Computed values

* orthorhombic BaTi2O5 (barium dititanate) (Pnma), C at the O position, growth environment most conducive to this defect, lattice site 4c (0.33, 0.25, 0.07): r²SCAN with HSE06 band edges (remark: further charges may be stable) defect formation energy at the valence band maximum (q = +4) -6.91 eV, defect formation energy at the valence band maximum (q = +3) -4.62 eV, defect formation energy at the valence band maximum (q = +2) -2.01 eV
* orthorhombic V2C (divanadium carbide) (Pbcn): PBE0 E_f -0.62 eV per atom; vs expt.: V2C (phase not stated): formation enthalpy = -146 kJ/mol (298 K)
* Mg0.25Mn0.75Se (P63mc), random alloy: HSE06 hybrid DFT calculated E_g 3.30 eV
* orthorhombic Au1 Ba1 La1 Se3 (Cmcm), 197Au Mössbauer spectrum: r²SCAN+rVV10 ΔE_Q(Au) -1.11 mm/s, EFG V_zz (Au) -9.52 ×10²¹ V/m², (V_xx − V_yy)/V_zz at the Au site 0.78
* ULMOF-2 (dilithium biphenyldicarboxylate), n-type carriers: HSE06 + SOC thermoelectric power at room temperature and a carrier density of 1e+21 cm⁻³ -93 μV/K
* TaN(100) (Fm-3m)/BAs(100) (F-43m) junction: r²SCAN+rVV10 shortest nearest-neighbour distance across the interface 1.54 Å, interface dipole -1.57 eV
* BaGe4O9 (P321), interstitial Ge, in the growth that favours it most: r²SCAN with HSE06 band edges formation energy for E_F in the middle of the band gap 1.06 eV
* tetragonal Fe4 Si3 Ti1 (P4/mmm): HSE06 + SOC 600 K thermoelectric power (TEP) without doping 694 μV/K, 900 K thermoelectric power (TEP) without doping 507 μV/K
* SnSeTe (Te content 25%) (Pnma), random solid solution: HSE06 hybrid DFT calculated band gap bowing parameter 0.16 eV
* triclinic HfTiO4 (hafnium titanate) (P-1), vanadium at the Hf position, at the chemical potential limit most favorable to the defect: r²SCAN with HSE06 band edges (remark: further charges may be stable) defect formation energy at the valence band maximum (q = +1) -1.71 eV, defect formation energy at the valence band maximum (q = 0) 0.81 eV, defect formation energy at the valence band maximum (q = -1) 3.76 eV, defect formation energy at the valence band maximum (q = -2) 7.76 eV
* trigonal Au1 La2 Pd6 (P-3m1), 197Au Mössbauer spectrum: r2SCAN meta-GGA ΔE_Q(Au) -2.20 mm/s, EFG V_zz (Au) -20.7 ×10²¹ V/m², (V_xx − V_yy)/V_zz at the Au site 0.00
* CrNi14Ga (P4/mmm): r²SCAN + SOC Cr orbital moment for magnetization along the c axis 0.003 μ_B, μ_orb of Cr (spins ∥ a) 0.006 μ_B
* tetragonal Ag1 Ir1 Pt1 (P4/nmm), 193Ir Mössbauer spectrum: r2SCAN meta-GGA ΔE_Q(Ir) -0.70 mm/s, EFG V_zz (Ir) -4.54 ×10²¹ V/m², (V_xx − V_yy)/V_zz at the Ir site 0.00
* chalcopyrite-type LiPN2: r2SCAN meta-GGA (remark: signs depend on the cell's orientation) electro-optic tensor element r63 -0.20 pm/V
* rhombohedral Fe3 Ta1 (R3m): r²SCAN + SOC MAE per unit volume -0.73 MJ/m³, E_MCA -0.080 meV per magnetic atom
* hexagonal Hf6 In2 Ir1 (P-62m): r2SCAN meta-GGA EFG V_zz (Ir) 51.7 ×10²¹ V/m², (V_xx − V_yy)/V_zz at the Ir site 0.00, absolute value of the nuclear quadrupole coupling constant of iridium 1021 MHz, maximum iridium nuclear quadrupole resonance (NQR) frequency 511 MHz
* Mg2In9Bi (P4/mmm): r2SCAN meta-GGA energy above the convex hull 78 meV per atom
* monoclinic Au1 Mn2 Pd2 (C2/m): r2SCAN meta-GGA EFG V_zz (Au) -12.4 ×10²¹ V/m², (V_xx − V_yy)/V_zz at the Au site 0.96, absolute value of the nuclear quadrupole coupling constant of gold 163 MHz, maximum gold nuclear quadrupole resonance (NQR) frequency 93.4 MHz
* amorphous Al0.6Sr0.4O1.3 on Ge: r2SCAN meta-GGA (remark: a learned potential made the glass; this method failed its lab check) insulator density 3.455 g/cm3, optical dielectric constant of the insulator 2.726
* Cu4AuSi (Imma), 197Au Mössbauer spectrum: r2SCAN meta-GGA ΔE_Q(Au) -0.86 mm/s, EFG V_zz (Au) -8.12 ×10²¹ V/m², (V_xx − V_yy)/V_zz at the Au site 0.14
* tetragonal Al1 Au1 Cu2 (P4/mmm): r2SCAN meta-GGA absolute value of the nuclear quadrupole coupling constant of gold 96.6 MHz, maximum gold nuclear quadrupole resonance (NQR) frequency 48.3 MHz
* hexagonal P3 Sc1 Zn3 (P63/mmc), n-type carriers: r²SCAN + SOC (remark: The undoped crystal's own electrons and holes change the coefficient by 10 μV/K or more up to 10¹⁸ per cm³ at 300 K, up to 10¹⁹ at 600 K and up to 10²⁰ at 900 K, and the second set's often at heavier doping and lower temperature too. Those values, of which some even have their sign reversed, hang on the gap, and on giving electrons and holes the same relaxation time. r2SCAN usually makes a gap too narrow) thermoelectric power at 600 K and a carrier density of 1e+18 cm⁻³ 3 μV/K
* melt-quenched amorphous Hf16.67O66.67Si16.67, Cd at the Si position, averaged over sites: HSE06 hybrid DFT (remark: this method missed its lab check; a learned potential made the glass; only 2 of 6 sites gave a value) vertical CTL (-1 → 0) vs. VBM 0.18 eV, vertical (Franck–Condon) -1 → 0 transition level below the CBM 5.71 eV
* trigonal Ba1 F6 Ir1 Li1 (P312): r2SCAN meta-GGA EFG V_zz (Li) 0.008 ×10²¹ V/m², absolute value of the nuclear quadrupole coupling constant of lithium 0.0077 MHz, maximum lithium nuclear quadrupole resonance (NQR) frequency 0.0039 MHz